Computed values

compound & space group & method & relative energy vs. the P21/c polymorph [meV per atom] \\
\hline
HfO$_2$ & P4$_2$/nmc & PET-MAD-S 1.6 (machine-learned potential) & 46.02 \\